First-principles data

| Crystal | Space group | System | Functional | Remark | Result |
|---|---|---|---|---|---|
| SiH$_2$Cl$_2$ adsorbed on Co/Si-terminated CoSi(100) precovered with 3.2 Me-amd per nm² | - | 1.56 nm² cell, Me-amd: N,N'-dimethylacetamidinate | rev-vdW-DF2 | this method missed its lab check on clean surfaces; it may split as it lands; an adsorbed state may be short-lived; the layer has a lower arrangement that the search missed; the clean surface's cell may differ in width; it binds differently on the clean surface | weakening of adsorption relative to the clean surface (positive if weaker) 1.22 eV |
| reaction Al(CH3)2(Cp)* → Al(CH3)2* + (Cp)* on Al-terminated NiAl(100) | - | - | r2SCAN+rVV10//rev-vdW-DF2 | this method puts whole depositions too far uphill; an adsorbate's ring lies on the surface, and has nearly left its metal | ΔE$_{rxn}$ (species adsorbed separately) -0.73 eV |
| O-covered Mo(110) (0.50 ML, threefold sites, 2×1) | - | N atom (bonded to 2 C and Ti; one of 2 alike) of intact adsorbed Ti(NMe2)4, coverage = 0.89/nm2 | PBEsol ΔSCF on r2SCAN+rVV10 geometries | not checked against measurements; at best metastable, as a reacted form is lower | N 1s BE shift vs. N bonded to 2 C and Ti in Ti(NMe2)4(g) (adsorbate-free surface WF added) 0.14 eV |
| initially clean Ru(0001) with 1.3 O atoms added per nm² | - | recoil ejection of O from the surface, outermost O atom with 3 O-Ru bonds to the surface, recoil along the outward surface normal, 0.76 nm² cell, 0 K | r2SCAN molecular dynamics | not checked against measurements | estimated outward kinetic energy of the ejected O atom after a recoil of 6.549 eV 0.19 eV; estimated outward kinetic energy of the ejected O atom after a recoil of 8.959 eV 2.66 eV |
| stibnite Sb2S3 | Pnma | In on Sb's site, on the 4c site with 5 S neighbours at a mean 2.70 Å | HSE | - | (0/2−) level relative to the valence band maximum 1.48 eV; (0/2−) level's depth below the conduction band minimum 0.35 eV |
| a parallel bilayer of GaSe-type AlSe on PtSe2 in AbC CaaC stacking | - | sites lettered from the bottom, anions in capitals, strained to a common lattice | LDA | not checked against measurements | energy relative to AbC AbbA stacking 65.86 meV per unit cell; vdW gap d$_{vdW}$ (atomic plane to atomic plane) 3.735 Å; dipole potential step (upper vacuum relative to lower vacuum) 112.4 mV |
| β-Si$_3$N$_4$ | P6$_3$/m, #176 | iridium-for-silicon substitution, charge -2, spin 1/2, about C1 symmetry, nucleus: Si with 4 N at 1.66 to 1.78 Å, 2.78 Å from the atom with the most spin | r2SCAN on HSE06 geometries | the ground state is unsure; the isotropic part lacks core polarization | isotropic hyperfine constant a(²⁹Si) 8.90 MHz; ²⁹Si anisotropic hyperfine parameter b (with A∥ = a + 2b) -1.83 MHz |
| electron-induced ion-pair dissociation of gaseous ZrCl$_4$(AsH$_3$) into AsH$_3$⁺ and ZrCl$_4$⁻ | - | - | CCSD(T)//ωB97X-D3(BJ) | not checked against measurements | thermochemical reaction threshold ΔE(0 K) 8.40 eV |
| bixbyite In$_2$O$_3$(111) with a bridging hydroxyl coverage of 3.4 OH/nm² | - | reaction O-H* + GaCl3 → O-GaCl2* + HCl (first ligand exchange), periodic surface cell, 1.78 nm² | RPBE//r2SCAN+rVV10 | not checked against measurements; other bonds change too | reaction energy ΔE, separated reactants → separated products -0.35 eV; reaction energy ΔE, separated reactants → adsorbed products (before desorption) -0.41 eV; desorption energy of the gas-phase product 0.06 eV |
| pristine monoclinic HfO$_2$($\bar{1}$11) | - | one impact of a neutral 5 eV H atom, impacting along the normal, in-plane distances 0.80 Å from O (1.2 Å below the top) and 1.59 Å from Hf (1.2 Å below the top), at 0 K, when the force on the projectile peaks | r2SCAN+rVV10 on r2SCAN geometries | not checked against measurements; one trajectory, not a mean | potential energy change ΔE$_{pot}$ from the resting slab and far-off projectile 4.07 eV |
| product complex (PC) for the ligand exchange MoO$_2$F$_2$(g) + SiH(CH$_3$)$_3$(g) → MoH(O)$_2$F(g) + SiF(CH$_3$)$_3$(g) | - | multiplicity = 1 | ωB97X-D3(BJ) | - | silicon–fluorine distance for the bond that the reaction forms 1.66 Å; bond order (Mayer) of the Si–F bond formed on going from reactants to products 0.83 |
| atomic Cl on Si-terminated tetragonal WSi$_2$(112) with 4.8 Cl per nm² preadsorbed | - | cell cross-section 1.24 nm^2 | r2SCAN+rVV10//rev-vdW-DF2 | the same calculation in rev-vdW-DF2 missed its lab check on clean surfaces; the surface itself rearranges | adsorption energy E$_{ads}$ (negative = bound) -3.11 eV; weakening of adsorption relative to the clean surface (positive if weaker) 0.82 eV |
| monoclinic ZrO2 | P21/c | interstitial Co, in the lowest form on its migration path | GGA-PBEsol | a rival form or path lies close; the supercell may bias an open shell's anisotropy; not checked against measurements | lowest eigenvalue of the elastic dipole tensor in charge state +3, with the Fermi level at the VBM (positive for lattice expansion) 0.2 eV; intermediate principal double-force moment of the defect (elastic dipole, positive = expansive), charge +3, Fermi level at the top of the valence band 6.6 eV; largest eigenvalue of the defect force-dipole tensor at charge +3, with the Fermi level at the valence band edge (positive when the defect expands the lattice) 13.1 eV |
| the gas-phase ligand exchange Ti(CH3)Cl3 + AlCl3 → TiCl4 + Al(CH3)Cl2 | - | - | PBE0-D3(BJ)//ωB97X-D3(BJ) | not checked against measurements | ΔH‡(298 K) relative to separated reactants on the singlet surface -6.5 kJ mol⁻¹ |
| ligand substitution [Ru(NO$_3$)(H$_2$O)$_5$]⁺ + NO$_3$⁻ → [Ru(NO$_3$)$_2$(H$_2$O)$_4$] + H$_2$O in aqueous solution | - | ligand, in any protonation state: nitrate | ωB97M-V/SMD//B3LYP-D4 with no outer waters | this method missed its lab check; the method's mean absolute error on like measurements is 9.3 log units | log K for binding at 25 °C 1.2; standard reaction free energy ΔG° at 25 °C -6.8 kJ mol⁻¹ |
| CuAl$_2$ | I4/mcm, #140 | free-standing (110) nanofilm (thickness 3.11 nm), 29 atomic layers, Al termination on both faces, as-cut d$_{12}$ = 1.35 Å to the subsurface Al layer, ordered F overlayer on the top face, coverage 4.9 atoms nm⁻² | RPBE on rescaled r2SCAN geometries | this method missed its lab check on elements' work functions | mean work function φ (upper and lower surfaces) 4.25 eV |
| Bi interstitial in a-Ru$_{50}$Ta$_{50}$ | - | starting positions at the largest voids, after relaxation, mean over sites | PBEsol on r2SCAN geometries | not checked against measurements; a learned potential made the glass | dissolution energy relative to bulk Bi 2.25 eV |
| the reaction Ir(Me-amd)(CO)2* → Ir(CH3NC(CH3)NCH2)(CO)2* + H* on Ir(111) precovered with 23.6 B per nm² | - | 1.61 nm² cell, Me-amd: N,N'-dimethylacetamidinate | harmonic transition-state theory on r2SCAN+rVV10//rev-vdW-DF2 | the same calculation in rev-vdW-DF2 missed its lab check on clean surfaces' barriers; the surface itself rearranges; the layer rearranges into a higher form than its reference, and a lower one may exist; the search may have missed a lower arrangement of the layer; the barrier may be too low, as DFT didn't follow the whole path | log10 of the forward rate coefficient in s⁻¹ at 200 °C 2.9; log10 of the forward rate coefficient in s⁻¹ at 300 °C 4.4; log10 of the forward rate coefficient in s⁻¹ at 400 °C 5.6; log10 of the reverse rate constant in s⁻¹ at 300 °C, per site at unit coverages -15.7; log10 of the reactive uptake coefficient per gas-surface collision at T = 300 °C 0.0 |
| MgO | Fm-3m | B on Mg's site next to F on O's site, charge -1, C1 but nearly Cs symmetry, atom: the defect's B, with 1 O and 3 Mg as neighbours | r²SCAN | - | on-site IFC along the stiffest principal axis (rest of the lattice fixed) 23.9 eV/Å²; middle eigenvalue of the on-site force-constant matrix with all other atoms held fixed 9.05 eV/Å²; on-site force constant along the softest direction (all other atoms fixed) 7.37 eV/Å² |
| amorphous InGaZnO4 (cooled at 3 K/ps) | - | Ga atom (bonded to 5 O; to 4 O without the defect; 2.34 Å from the defect) at interstitial H (charge +1; as a hydroxyl; nearest metals Ga at 2.3 Å, Ga at 2.6 Å, In at 2.8 Å, Zn at 2.9 Å and In at 3.0 Å) | LAK on r2SCAN geometries | such values missed their lab check; a learned potential made the glass; includes a lasting rearrangement of the glass | ⁷¹Ga quadrupole coupling constant (C_Q) -18.7 MHz |
| clean anatase TiO$_2$(101) surface | - | surface Ti atom (bonded to 5 O, and to Br of the adsorbate; 0.8 Å below the adsorbate-free surface's top heavy atom) beside intact adsorbed HBr, coverage = 0.86/nm2 | HSE06 ΔSCF on r2SCAN+rVV10 geometries | its lab check passed, but had no case like this; its calibration, in a metal, may not carry over; at best metastable, as a reacted form is lower; less sure for a transition metal in a compound | Ti 2p3/2 binding energy (referenced to the vacuum level of the adsorbate-free surface, calibrated to one measured line) 463.56 eV |
| titanium-doped rutile GeO$_2$ (P42/mnm), 2.08% Ge-site substitution, 7.5×10²⁰ cm⁻³ | - | periodic charge-neutral doping, pristine r2SCAN lattice constants, SOC not included | TASK on r2SCAN geometries | not checked against measurements | electron–dopant scattering potential (rms matrix element × cell volume) for states 0.62 Å⁻¹ apart and 1.07 eV from the band edge 50 eV Å³ |
| rutile (101) TiO$_2$/HfO$_2$ SL | - | repeated bilayer of 3 and 1 cation planes, free of stress, P21/c structure, ideal rutile basis, constant-strain monodomain values at 0 K | LDA | the same calculation in r2SCAN+rVV10 missed its lab check; the rutile cell can't hold a distortion that may lower it; functionals disagree on whether it's polar; undoped rutile TiO2 comes out much too soft | lowest principal static dielectric constant 93.9; middle principal value of the diagonalised static permittivity tensor 260; largest principal static dielectric constant 267 |
| BN | P63/mmc | layered hexagonal structure, in tension along [2-1-10], other stresses relaxed | r2SCAN+rVV10 | - | lateral strain normal to both the tensile axis and [0001] at 1% elongation -0.2 %; lateral strain normal to both the tensile axis and [0001] at 2.5% elongation -0.5 %; lateral strain normal to both the tensile axis and [0001] at 5% elongation -1.0 %; lateral strain normal to both the tensile axis and [0001] at 7.5% elongation -1.5 %; lateral strain normal to both the tensile axis and [0001] at 10% elongation -1.9 %; lateral strain normal to both the tensile axis and [0001] at 12.5% elongation -2.3 % |
| amorphous In-Zn mixed oxide with a molar In-to-Zn ratio of 1:1 | - | hydroxyl's O at interstitial H (charge +1) | r2SCAN with a full core hole | such values missed their lab check; a learned potential made the glass; some sites aren't minima in HSE06; some sites include a lasting rearrangement of the glass | E$_{centroid}$ (O K-edge XAS, 528–548 eV, 1 eV broadening, calibrated to expt. ZnO peak, avg. of the 9 sites bonded to 2 In + 1 Zn) 539.32 eV; O K-edge XAS centroid (528–548 eV, 1 eV broadening, calibrated to the measured ZnO peak, averaged over the 8 O sites bonded to 3 In) 539.31 eV; E$_{centroid}$ (O K-edge XAS, 528–548 eV, 1 eV broadening, calibrated to expt. ZnO peak, avg. of the 6 sites bonded to 1 In + 2 Zn) 539.40 eV; O K-edge XAS centroid (528–548 eV, 1 eV broadening, calibrated to the measured ZnO peak, averaged over the 4 O sites bonded to 3 Zn) 539.39 eV; O K-edge XANES onset energy shift with respect to the same atom in the defect-free host, 28-site average 1.83 eV; O K-edge XANES onset shift vs. the same atom without the defect (min of 28 sites) 0.91 eV |
| amorphous In-Ga oxide (In:Ga = 2:1) | - | In atom (bonded to 6 O at 2.08 to 2.44 Å) (the higher in coupling of 2 such), defect-free, quenched sample 6 | r2SCAN with semicore states | such values missed their lab check, which had only other elements; a learned potential made the glass; the sign means little, as η is near 1 | indium-115 quadrupolar coupling C_Q 309 MHz |
| α-Al$_2$O$_3$ | R$\bar{3}$c, #167 | fluorine interstitial, 1×10²⁰ cm⁻³ of defects in the +1 charge state, neglecting phonon-carrier scattering | PBEsol (partly with r2SCAN force constants) + T-matrix and Boltzmann transport | the same calculation in r2SCAN missed its lab check on dopants that give free carriers; the defect's scattering is probably a little low; may not be converged in the phonon mesh | κ$_{lat}$ perpendicular to c at room temperature 27.4 W/m-K; lattice thermal conductivity along the c axis at room temperature 28.8 W/m-K |
| the reaction CH3CH2OH* → CH3CHOH* + H* on Rh(111) precovered with 1.9 (MeCp) per nm² | - | 1.57 nm² cell | harmonic transition-state theory on optB88-vdW//rev-vdW-DF2 | the same calculation in rev-vdW-DF2 missed its lab check on clean surfaces' barriers; any barrier to entering the layer is left out | log₁₀ of the reaction probability per gas-surface collision at 300 °C, without blocking by the layer -2.5 |
| the aqueous cleavage of the Zr-O bond of ZrF3-OZr(OH)3 (a cluster model of ZrO2) by H2O2 (keeping its O-O bond) | - | 3 further explicit waters, etchant at 1 mol/L, a path on which the metal first binds the new group | r2SCAN-D4/SMD//B3LYP-D4 | this method missed its lab check; the change with temperature is unreliable; the metal has fewer neighbors than in many solids, so may react far more easily than its film; the metal may hold too few waters; ωB97M-V's barriers on metals are below measured ones; forms with a further bridge, which can be much lower, were left out | log10 of the reaction rate per bond in 1/s from the Eyring equation at 80 °C with 1 M etchant 5.5 |
| aqueous [Pd(C2H6NO)(H2O)2]⁺ | - | square planar, singlet, ligand bound by 1 alcohol O and 1 amine N; ligand, in any protonation state: ethanolamine | B3LYP-D4/C-PCM with no outer waters | - | max. harmonic vib. freq. 3801 1/cm |
| bare (010) β-Ga$_2$O$_3$ | - | O atom (in CHO2; bonded to C, and to Ga of the surface; one of 2 alike) of reacted HCOOH (split into CHO2 (on Ga) and H (on O)), coverage = 0.73/nm2 | HSE06 ΔSCF on r2SCAN+rVV10 geometries | its lab check passed, but had no case like this; the surface is metastable, as it has a lower form; other products may be lower | O 1s binding energy (referenced to the vacuum level of the adsorbate-free surface, calibrated to one measured line) 538.88 eV; oxygen 1s core-electron binding energy shift (ΔCEBE) from the same level in the substrate 2.59 eV |
| SiI$_3$OCH$_3$ + HI → SiI$_4$ + CH$_3$OH (gas-phase protonolysis) | - | - | ωB97M-V//ωB97X-D3(BJ) | - | Eckart tunnelling factor κ at 100 °C for the highest TS 1; Eckart tunnelling factor κ at 200 °C for the highest TS 1; Eckart tunnelling factor κ at 300 °C for the highest TS 1; Eckart tunnelling factor κ at 400 °C for the highest TS 1 |